Computed values

When TaSeS [P3m1, No. 156] is calculated with r2SCAN+D4, the net magnetic moment μ is 0.00 μB per atom. When GdSBr [R-3m, No. 166] is calculated with r2SCAN+rVV10, the exfoliation energy is 12.2 meV Å⁻² and the exfoliation energy excluding the vdW contribution is 2.1 meV Å⁻². We ran r2SCAN meta-GGA on ZrGa2 [Imma, No. 74] and found that its net magnetic moment μ is 0.00 μB per atom. When AgCuZnCl4 [Cmcm, No. 63] is calculated with r2SCAN meta-GGA, the formation enthalpy is -0.92 eV per atom.